Computed values

compound, symmetry, functional, "absorption cross section per particle volume (C_abs/V) for a small sphere immersed in water, 400 to 700 nm [μm²/μm³]", "absorption cross section per particle volume (C_abs/V) for a small sphere immersed in water, 700 to 1350 nm [μm²/μm³]"
Pd7GaGe2, "I4/mmm, tetragonal", r²SCAN, 19, 4.6